We ran scalar-relativistic PBE0 on a two-atom system of uncharged Si and Pd in free space (head-on impact, CM-frame energies, lowest electronic state obtained) (remark: not checked against measurements) and found that its closest-approach distance at 1 eV is 1.640 Å, its closest-approach distance at 3 eV is 1.570 Å, its closest-approach distance at 10 eV is 1.425 Å, its closest-approach distance at 30 eV is 1.232 Å, its closest-approach distance at 100 eV is 0.996 Å and its closest-approach distance at 300 eV is 0.770 Å.